{"formula": "(11-20) Sc4Ag2ZnGa surface", "sg": "R-3m", "case": "11.8 Å film", "xc": "r2SCAN", "mean density of states in a window of roughly ±0.2 eV centred on EF [states/eV per atom]": 0.798}
{"formula": "FePt5Zn4", "sg": "P4/mmm", "case": "(101) surface, 11.1 Å film", "xc": "BEEF-vdW", "mean density of states in a window of roughly ±0.2 eV centred on EF [states/eV per atom]": 0.441, "spin polarization near the Fermi level [%]": -29.21, "largest single-site spin moment (m_max) [μB]": 3.096}
{"formula": "Mg2Sc6N", "sg": "Fm-3m", "xc": "r2SCAN", "mean density of states in a window of roughly ±0.2 eV centred on EF [states/eV per atom]": 0.802}
{"formula": "ZrTiCu", "sg": "P4/nmm", "case": "(100) surface, 6.1 Å film", "xc": "HISS", "mean density of states in a window of roughly ±0.2 eV centred on EF [states/eV per atom]": 0.786}
{"formula": "RuPt4Pd3", "sg": "I4/mmm", "case": "(100) surface, 9.7 Å film", "xc": "r2SCAN+SOC", "mean density of states in a window of roughly ±0.2 eV centred on EF [states/eV per atom]": 1.470}
{"formula": "TaNbC2", "sg": "I41/amd", "case": "(001) surface, 11.1 Å film", "xc": "r2SCAN", "mean density of states in a window of roughly ±0.2 eV centred on EF [states/eV per atom]": 0.338}
{"formula": "(101) Ca5RhPd4 surface", "sg": "P4/mmm", "case": "10.3 Å film", "xc": "PBEsol", "mean density of states in a window of roughly ±0.2 eV centred on EF [states/eV per atom]": 0.424}
{"formula": "RhNi4Cu4", "sg": "I4/mmm", "case": "(100) surface, 7.6 Å film", "xc": "HSE06", "remark": "doubtful: the run may have ended in a false, metastable or unconverged electronic or spin state", "mean density of states in a window of roughly ±0.2 eV centred on EF [states/eV per atom]": 0.202, "spin polarization near the Fermi level [%]": 7.64, "largest single-site spin moment (m_max) [μB]": 1.062}
{"formula": "AgBrCl", "sg": "Cm", "case": "sheet, 3 layers", "xc": "r2SCAN+D3(BJ)", "mean density of states in a window of roughly ±0.2 eV centred on EF [states/eV per atom]": 0.787}
{"formula": "(10-10) Mg4Pt2PdAu surface", "sg": "R-3m", "case": "6.5 Å film", "xc": "r2SCAN+SOC", "mean density of states in a window of roughly ±0.2 eV centred on EF [states/eV per atom]": 0.321}
{"formula": "MoPd2Ge3", "sg": "Pmc21", "case": "(010) surface, 9.3 Å film", "xc": "HSE06", "mean density of states in a window of roughly ±0.2 eV centred on EF [states/eV per atom]": 0.435}
{"formula": "(110) RhSn4 surface", "sg": "Ccce", "case": "8.3 Å film", "xc": "HSE06", "mean density of states in a window of roughly ±0.2 eV centred on EF [states/eV per atom]": 0.369}
{"formula": "(110) IrRhZnSn surface", "sg": "F-43m", "case": "8.8 Å film", "xc": "TM", "mean density of states in a window of roughly ±0.2 eV centred on EF [states/eV per atom]": 0.567}
{"formula": "DyNiSi2", "sg": "Cmcm", "xc": "HSE06", "remark": "not the ground state", "mean density of states in a window of roughly ±0.2 eV centred on EF [states/eV per atom]": 0.282, "spin polarization near the Fermi level [%]": -1.96, "largest single-site spin moment (m_max) [μB]": 5.057}
{"formula": "Y2NiGe", "sg": "P21/m", "xc": "LDA", "mean density of states in a window of roughly ±0.2 eV centred on EF [states/eV per atom]": 0.518}
{"formula": "LaSc2Ga4", "sg": "Immm", "xc": "WC", "mean density of states in a window of roughly ±0.2 eV centred on EF [states/eV per atom]": 0.630}
{"formula": "(010) Sr2Pt2InSn3 surface", "sg": "Cm", "case": "11.1 Å film", "xc": "r2SCAN", "mean density of states in a window of roughly ±0.2 eV centred on EF [states/eV per atom]": 0.414}
{"formula": "Ca2Cu3", "case": "(10-10) film, about 11 Å thick", "xc": "HISS", "remark": "doubtful", "mean density of states in a window of roughly ±0.2 eV centred on EF [states/eV per atom]": 0.463}
{"formula": "Co3Sn4", "sg": "R-3m", "case": "(10-11) surface, 10.3 Å film", "xc": "r2SCAN+rVV10", "mean density of states in a window of roughly ±0.2 eV centred on EF [states/eV per atom]": 0.885}
{"formula": "(100) LaIr2GeSi surface", "sg": "I4mm", "case": "16.5 Å film", "xc": "r2SCAN+SOC", "mean density of states in a window of roughly ±0.2 eV centred on EF [states/eV per atom]": 0.435}
{"formula": "Ta4MoCr", "sg": "P4/mmm", "case": "(110) surface, 8.9 Å film", "xc": "HSE06", "mean density of states in a window of roughly ±0.2 eV centred on EF [states/eV per atom]": 0.606}
{"formula": "Zr5NbC6", "sg": "C2/m", "case": "(010) surface, 4.9 Å film", "xc": "r2SCAN+SOC", "mean density of states in a window of roughly ±0.2 eV centred on EF [states/eV per atom]": 0.432}
{"formula": "(010) Ta2Ti3C5 surface", "sg": "Immm", "case": "6.5 Å film", "xc": "HSE06", "mean density of states in a window of roughly ±0.2 eV centred on EF [states/eV per atom]": 0.226}
{"formula": "Hf4VN4", "sg": "I4/m", "xc": "HSE06", "mean density of states in a window of roughly ±0.2 eV centred on EF [states/eV per atom]": 0.258}